| crystal | case | method | remark | quadrupole coupling C_Q of ¹⁷O [MHz] |
|---|---|---|---|---|
| InGaZnO4 in the amorphous state | O atom (bonded to 2 Ga and 1 Zn; 3.92 Å from the defect) at interstitial H (charge +1; as a hydroxyl; nearest metals Ga at 2.3 Å, Zn at 2.5 Å, Zn at 2.5 Å, In at 2.6 Å and Zn at 2.7 Å) | HSE06 on r2SCAN geometries | such values missed their lab check; a learned potential made the glass | 6.12 |